DFT results

When Hf$_{3}$Br$_{2}$Cl$_{4}$ (P3m1) (biaxial ε$_{∥}$ = -2.25%, (0001) plane) is calculated with HSE06+D3 (remark: doubtful: two programs disagree under rev-vdW-DF2), the energy relative to the unstrained cell is 13.79 meV/atom. We ran MACE-MPA-0 (machine-learned potential) on MoPd8 (I4/mmm) (-0.75% biaxial strain in the (001) plane) and found that its energy relative to the unstrained cell is 0.997 meV/atom and its mean in-plane stress, positive in tension is -1.412 GPa. When Ag$_{3}$Zn$_{6}$Ga$_{2}$BO$_{12}$ (I222) (biaxial ε$_{∥}$ = +0.75%, (010) plane) is calculated with DFT (PBEsol), the energy relative to the unstrained cell is 0.431 meV/atom and the mean in-plane stress, positive in tension is 0.768 GPa. We ran r2SCAN+D3(BJ) on C$_{2}$N$_{4}$O$_{4}$Te$_{3}$ (C2/c) (uniaxial [010] strain of +1.2%) and found that its energy relative to the unstrained cell is 0.347 meV/atom and its uniaxial stress, positive in tension is 0.556 GPa. When In$_{5}$As$_{3}$S$_{3}$ (Pmm2) (biaxial ε$_{∥}$ = +1.2%, (010) plane) is calculated with PET-MAD-S 1.6 (machine-learned potential), the energy relative to the unstrained cell is 1.938 meV/atom and the mean in-plane stress, positive in tension is 0.898 GPa. We ran rev-vdW-DF2 on ordered WSTe$_{0.75}$Se$_{0.25}$ (Cm) (uniaxial [010] strain of -1.6%) and found that its energy relative to the unstrained cell is 3.358 meV/atom and its uniaxial stress, positive in tension is -3.184 GPa. We ran MACE-MPA-0 (machine-learned potential) on In3GaAl3P7 (R3m) (+1% biaxial strain in the (0001) plane) and found that its energy relative to the unstrained cell is 2.351 meV/atom and its mean in-plane stress, positive in tension is 1.606 GPa. We ran EAM (force field) on FePtNi$_{14}$ (Amm2) (under biaxial strain of -2.25% in the (100) plane, other dimensions fixed) and found that its energy relative to the unstrained cell is 16.99 meV/atom and its mean in-plane stress, positive in tension is -11.58 GPa. When TiNbN$_{2}$ (P4/mmm) (biaxial ε$_{∥}$ = +1.6%, (001) plane) is calculated with mBEEF (remark: doubtful), the energy relative to the unstrained cell is 9.961 meV/atom. When α-AgGaO$_{2}$ (R$\bar{3}$m) (uniaxial [0001] strain of -0.8%) is calculated with DFT-LDA, the energy relative to the unstrained cell is 1.245 meV/atom and the uniaxial stress, positive in tension is -3.586 GPa. We ran r2SCAN meta-GGA on hexagonal Ta$_{2}$N (P$\bar{3}$1m) (biaxial ε$_{∥}$ = -1.5%, (0001) plane) (remark: doubtful) and found that its energy relative to the unstrained cell is 9.089 meV/atom. We ran DFT (PBEsol) on YIn$_{5}$AlN$_{7}$ (R3m) (under biaxial strain of +2% in the (0001) plane, other dimensions fixed) and found that its energy relative to the unstrained cell is 12.83 meV/atom and its mean in-plane stress, positive in tension is 8.254 GPa.